Calculated properties

The neutral boron interstitial (B_{i}) in 2H-Au (pure-element reservoirs, 36-atom supercell) was studied in PET-OMat-S (machine-learned potential), where its defect formation energy equals 1.3 eV. Within PBEsol, a neutral Ti-on-S antisite in TiS (P-6m2) (36-atom cell, Ti-rich) is found to have a defect formation energy of 2.9 eV. A neutral missing oxygen atom (v_{O}) (site 2 of 2) in Mg2GeSiO6 (R3, No. 146) (pure-element reservoirs, 40-atom supercell) was studied in PBE+D3(BJ) (remark: doubtful: it includes the strain energy of another functional's geometry), where its defect formation energy equals 5.9 eV. A neutral missing tungsten atom (v_{W}) (site 2 of 3) in W3MoSe8 (Pmm2, No. 25) (pure-element reservoirs, 24-atom supercell) was studied in PET-OMat-S (machine-learned potential) (remark: doubtful: it includes the strain energy of another functional's geometry), where its defect formation energy equals 4.1 eV.